Compound & Space group & Case & Method & Result \\
\hline
PbMg15Zn16S32 & I-4m2 & - & r2SCANh & calculated band gap with spin-orbit coupling 2.62 eV; density 3.21 g/cm³; energy above competing phases 49 meV/atom \\
Ta3GaC & Cmcm & interstitial Ne & r2SCAN & binding energy of one added Ne atom -6.87 eV; volume that one added Ne atom takes up 11.0 Å³; change of the cell's net moment with one Ne atom added 0.00 μB \\
tetragonal AgZnGaTe₃ & P4̄ & - & r2SCAN+rVV10 & net moment 0.00 μB/atom \\
tetragonal Hf₄NiGa & P4/mcc & (1 0 1) face, spin-paired calculation & PBEsol & surface energy 2.03 J/m2 \\